First-principles data

CuLi2Ge in F-43m by GGA-PBEsol => ΔH_f -0.3 eV atom⁻¹
Ag3Pt in Pm-3m by revTPSS (remark: doubtful: it includes the strain energy of another functional's geometry) => ΔH_f 0.0 eV atom⁻¹
delta′-NbN in P63/mmc by PET-OMAD-S (machine-learned potential) => ΔH_f -1.3 eV atom⁻¹ [measured: NbN (hexagonal): formation enthalpy -56.8 kcal/mol]
Al2InAs2Sb in I-4m2 by GGA-PBEsol => ΔH_f -0.2 eV atom⁻¹
fluorite-type In2Au by r²SCAN => ΔH_f -0.3 eV atom⁻¹ [measured: formation enthalpy -18 kcal/mol (298.15 K)]
ZrWSi2 in P-6m2 by PET-OMat-S (machine-learned potential) => ΔH_f -0.2 eV atom⁻¹
GaAuSc in P6_3mc by PET-OMat-S (machine-learned potential) => ΔH_f -0.7 eV atom⁻¹
Ir2CS in P6_3/mmc by GGA-PBE (remark: doubtful: it includes the strain energy of another functional's geometry) => ΔH_f 0.7 eV atom⁻¹
Cd2SrSi2 in I4/mmm by LDA => ΔH_f -0.3 eV atom⁻¹
yttrium nickel borocarbide (YNi2B2C) in I4/mmm by PET-OMat-S (machine-learned potential) => ΔH_f -0.5 eV atom⁻¹
Al2RuCo in P4/mmm, 2 + 2 superlattice by LDA => ΔH_f -0.7 eV atom⁻¹
GaBPSb in P3m1 by rSCAN => ΔH_f -0.1 eV atom⁻¹
RuCoNiAl3 in P4mm by SevenNet-0 (machine-learned potential) => ΔH_f -0.7 eV atom⁻¹
GaAlLi2Te4 in I-4 by PET-OMAD-S (machine-learned potential) => ΔH_f -0.6 eV atom⁻¹
Ga3P2Sb in Imm2 by GGA-PBEsol => ΔH_f -0.3 eV atom⁻¹
SnCd3Se4 in P4/mmm by GGA-PBE => ΔH_f -0.5 eV atom⁻¹